Simulation summary

When RbMg4Sb3 (P4/mmm, #123) is calculated with HSE03, the calculated bandgap is 1.19 eV.
When wurtzite BeS (P63mc, #186) is calculated with r2SCANh, the calculated bandgap is 4.68 eV. In experiments on BeS (F-43m), the band gap is 5.5 eV.
We ran HSE06 on YZrPd2Sb2 (P-3m1) and found that its calculated bandgap is 0.00 eV.
When Ge4RuP4 (P1, #1) ((001) biaxial strain, ε = +1.5%) is calculated with LDA, the calculated bandgap is 0.84 eV.